MoO2Br* → MoO2* + Br* on the Si-terminated tetragonal MoSi2(112) surface
functional: harmonic transition-state theory on optB88-vdW//rev-vdW-DF2
remark: the same calculation in rev-vdW-DF2 missed its lab check on barriers
log10 of the reverse rate constant in s⁻¹ at 300 °C, per site at unit coverages: 8.9

reaction SiH3SiH* → SiH3* + SiH* on Si/Ti-terminated C54-TiSi2(131) (axes a < b < c)
functional: harmonic transition-state theory on rev-vdW-DF2
remark: this method missed its lab check on barriers
log10 of the reverse rate constant in s⁻¹ at 300 °C, per site at unit coverages: 6.8

the reaction NbCp(CO)4* → NbCp(CO)3* + CO* on Si-terminated NbSi2(10-12)
functional: harmonic transition-state theory on RPBE//rev-vdW-DF2
remark: the surface itself rearranges
log10 of the reverse rate constant in s⁻¹ at 300 °C, per site at unit coverages: -3.1

OSiO* → SiO* + O* on the Al-terminated Al3Ti(110) surface
functional: harmonic transition-state theory on optB88-vdW//rev-vdW-DF2
remark: the same calculation in rev-vdW-DF2 missed its lab check on barriers
log10 of the reverse rate constant in s⁻¹ at 300 °C, per site at unit coverages: 8.6

elementary step Si2H6* → SiH3SiH2* + H* on N(CH3)2-covered Mo(110) with 2.7 preadsorbed N(CH3)2 per nm², supercell area of 1.12 nm²
functional: harmonic transition-state theory on RPBE//rev-vdW-DF2
remark: the layer rearranges into a higher form than its reference, and a lower one may exist; an adsorbate has partly split; an adsorbed state may be short-lived; no saddle was found on the path; may be too fast, as any rise to the separated fragments isn't counted; a reactant or product has no intact minimum; further bonds break past the saddle
log10 of the reverse rate constant in s⁻¹ at 300 °C, per site at unit coverages: -7.3

the reaction Ti(NH3)Br4* → Ti(HBr)(NH2)Br3* on N/Ti-terminated TiN(100)
functional: harmonic transition-state theory on RPBE//rev-vdW-DF2
remark: a bond is so stretched that an adsorbate may be little more than its pieces; further bonds break past the saddle
lg(k_rev/s⁻¹) at 300 °C: 9.7

surface reaction HCl* + O* → OH* + Cl* on the Rh(211) surface
functional: harmonic transition-state theory on rev-vdW-DF2
remark: this method missed its lab check on barriers; a reactant or product has no intact minimum
log10 of the reverse rate constant in s⁻¹ at 300 °C, per site at unit coverages: -2.8

dissociation of adsorbed RuCl(CO) into adsorbed RuCl and CO on Al-terminated RuAl(100) with 5.6 preadsorbed I atoms per nm², supercell area of 1.07 nm²
functional: harmonic transition-state theory on rev-vdW-DF2
remark: this method missed its lab check on clean surfaces' barriers; the surface itself rearranges; the barrier may be too high, as the path starts above the reactants' lowest state; the saddle has no imaginary mode on a rigid slab
log10 of the reverse rate constant in s⁻¹ at 300 °C, per site at unit coverages: 6.0